{"compound": "GaAl2N3", "space_group": "Cc", "method": "r2SCAN", "index of refraction (polarization at polar angle 40° from z, azimuth 180° from x)": 2.152, "index of refraction (polarization at polar angle 50° from z, azimuth 0° from x)": 2.154}